The (210) surface of half-Heusler ScPtSb [F-43m] was studied in r²SCAN+rVV10, where its surface energy γ equals 1.69 J m⁻². The (0001) surface of Nb2GeC MAX phase [P63/mmc] was studied in r2SCAN, where its surface energy γ equals 2.46 J m⁻². Within r2SCAN, the Al2OsFeTa2(12-1) surface [P2_1/m] is found to have a surface energy γ of 2.72 J m⁻². The (101) surface of LaMnTi2O6 [P42/nmc] was studied in r2SCAN, where its surface energy γ equals 1.31 J m⁻². The (103) surface of WGe2 [I4/mmm] was studied in r2SCAN, where its surface energy γ equals 1.77 J m⁻². Within r2SCAN, the (011) surface of Ba6Pt5Te16 [C2/m] is found to have a surface energy γ of 0.34 J m⁻². the SnCuKTe2(201) surface [Pnma] was studied in r²SCAN+rVV10 (remark: may be polar), where its surface energy γ equals 0.28 J m⁻². the Ta4TiN5(11-22) surface [P-62m] was studied in r2SCAN, where its surface energy γ equals 2.97 J m⁻². The (012) surface of CuO [P-1] was studied in r²SCAN+U+rVV10 (remark: may be polar), where its surface energy γ equals 1.48 J m⁻². Within r2SCAN, the Pd6TiHf(0001) surface [P6_3/mmc] is found to have a surface energy γ of 1.73 J m⁻². Within r2SCAN, the Cu16Ti3O(0001) surface [P-3] is found to have a surface energy γ of 1.50 J m⁻². the CoSr2Sb2(001) surface [I-42d] was studied in r²SCAN+rVV10 (remark: may be polar), where its surface energy γ equals 0.75 J m⁻². the SnAc2O(150) surface [Cmcm] was studied in r2SCAN, where its surface energy γ equals 0.73 J m⁻². Within r²SCAN+rVV10, the (100) surface of ScOF [C2/m] is found to have a surface energy γ of 0.33 J m⁻². the Al2ZnGeAs4(130) surface [Cmc2_1] was studied in r2SCAN, where its surface energy γ equals 0.71 J m⁻². Within r2SCAN, the (110) surface of Na3SeF [P4/mbm] (another cut) (remark: may be polar) is found to have a surface energy γ of 1.21 J m⁻². Within r2SCAN, the (10-1) surface of ScHf9N12 [P2/m] is found to have a surface energy γ of 1.84 J m⁻². Within r2SCAN, the (001) surface of BaNiGaO [P4/nmm] (no spin) is found to have a surface energy γ of 0.43 J m⁻². the Re5NbTa4(101) surface [Pm] was studied in r2SCAN, where its surface energy γ equals 3.18 J m⁻². Within r2SCAN, the ThAl2CaO6(100) surface [Pmc2_1] is found to have a surface energy γ of 1.47 J m⁻². The (116) surface of Au7Hg [I4/mmm] was studied in r2SCAN, where its surface energy γ equals 0.78 J m⁻². The (401) surface of Sc4V7C9 [Cm] was studied in r2SCAN, where its surface energy γ equals 1.71 J m⁻². The (0001) surface of Li3Ga2N3 [R-3m] was studied in r2SCAN (remark: may be polar), where its surface energy γ equals 1.58 J m⁻². Within r2SCAN, the Nb38TaO40(11-1) surface [P1] is found to have a surface energy γ of 1.95 J m⁻². the Pa4Tl11LiF32(111) surface [Cm] was studied in r2SCAN, where its surface energy γ equals 0.19 J m⁻². Within r2SCAN, the AlCu4Ca(110) surface [Cmmm] is found to have a surface energy γ of 1.22 J m⁻². Within r²SCAN+U, the Cu3Ge2Nb2O12(201) surface [Pn-3] (remark: may be polar) is found to have a surface energy γ of 1.44 J m⁻². The (111) surface of Cu2BeGeS4 [I-42m] was studied in r2SCAN (remark: may be polar), where its surface energy γ equals 0.56 J m⁻². Within r2SCAN, the Al31ZnAs31Po(01-12) surface [R3m] is found to have a surface energy γ of 0.82 J m⁻². the WAlBaNaO6(110) surface [F-43m] was studied in r2SCAN (remark: may be polar), where its surface energy γ equals 3.08 J m⁻². the Rh3ErGe2(110) surface [Imma] was studied in r2SCAN (remark: perhaps lowered by a distortion), where its surface energy γ equals 1.78 J m⁻². Within LDA, the molybdenum tetraboride(10-17) surface [R-3m] is found to have a surface energy γ of 2.95 J m⁻².